Computed values

Crystal; Symmetry; Case; Theory; Remark; Vacuum work function [eV]
hexagonal MoP(112̄0); -; t_film = 8.0 Å; GGA-PBEsol; -; 4.55
Mn₃Ir intermetallic; P6₃/mmc; (0001) surface, t_film = 8.0 Å; GGA-PBEsol; doubtful; 5.13